Simulation summary

Si(100)-(2×1), with one H on each dimer atom, then modified (added HCl: 3.4 per nm²), recoil ejection of H from the surface, kick along the outward normal to the H atom, which has 1 H-Si bond to the surface and lies 2.10 Å below the highest atom, 1.18 nm² cell at 0 K by r²SCAN (remark: Bader's method divides the host's own bonds unreliably) -> average net atomic charge (Bader) per Si atom bonded to it before the recoil is applied 0.64 e